Computed values

[rVV10] tetragonal BeMgSn2As4 [I-42m, #121]: formation energy = -0.22 eV/atom
[hybrid DFT (HSE06)] orthorhombic SnSi3 [Pmn2_1, #31]: formation energy = 0.11 eV/atom
[MS2] Pb3HgSTe3 [R3m] (remark: doubtful: it includes the strain energy of another functional's geometry): formation energy = -0.30 eV/atom
[hybrid DFT (HSE06)] trigonal SnPb2SSe2 [P-3m1, #164] (remark: doubtful: it includes the strain energy of another functional's geometry): formation energy = -0.51 eV/atom